* tetragonal PbSiGe6 (space group I-4, tetragonal), biaxial ε_∥ = -0.75%, (110) plane: r²SCAN strain perpendicular to the (110) plane 0.358 %